{"compound": "Y₄Rh₃PtBiTe₃", "space_group": "R3m, #160", "system": "(011̄2) surface", "method": "r2SCAN+rVV10", "remark": "may be polar", "surface energy [J/m²]": 1.2}